Computed values

hexagonal ytterbium copper antimonide YbCuSb (P6_3/mmc), neutral Yb vacancy defect (Vac_Yb), 24 atoms per supercell, pure elements as reference | GGA-PBEsol | formation energy E_f: 2.52 eV
tetragonal WPt14Pd intermetallic (P4/mmm), neutral Pt vacancy defect (Vac_Pt) (site 5 of 5), 32 atoms per supercell, pure elements as reference | r²SCAN+SOC (remark: doubtful: it includes the strain energy of another functional's geometry) | formation energy E_f: 1.11 eV
rhombohedral scandium indium aluminum nitride ScIn2AlN4 (R-3m), neutral N vacancy defect (Vac_N) (next to 3 In and 3 Sc), 32 atoms per supercell, pure elements as reference | GGA-PBEsol | formation energy E_f: 2.90 eV
rhombohedral In7P2As4Sb (R3m), neutral In vacancy defect (Vac_In) (site 1 of 7), 42 atoms per supercell, pure elements as reference | DFT-LDA (remark: doubtful: it includes the strain energy of another functional's geometry) | formation energy E_f: 4.10 eV